DFT results

Task: estimate the optB88-vdW result for S substituting for Se (site 1 of 3) in Hf2Se3Te [P3m1] (1 in 12).
Answer: mean density of states in a window of roughly ±0.4 eV centred on EF 0.400 states/eV per atom

Q: What does GFN1-xTB (tight binding) give for Vac_Sn^{0} in SnSi7 [P3m1] (32-atom host supercell)?
A: The mean density of states in a window of roughly ±0.4 eV centred on EF is 0.333 states/eV per atom.

Q: What does PBE+D3 give for hcp Cd [P63/mmc]?
A: The mean density of states in a window of roughly ±0.4 eV centred on EF is 0.247 states/eV per atom.

Task: estimate the vdW-DF-cx result for Cr_W in WVS4 [P-6m2] (1 out of 4).
Answer: mean density of states in a window of roughly ±0.4 eV centred on EF 0.336 states/eV per atom, spin polarization around the Fermi energy -13.23 %, net spin magnetization integrated over the cell 2.378 μ_B and maximum atom-resolved spin moment 0.610 μ_B